First-principles data

compound; method; binding energy [meV/Å²]; spacing [Å]; interface dipole [eV]
BiOCl on PbFI; r²SCAN+rVV10; 10.1; 3.55; 0.0178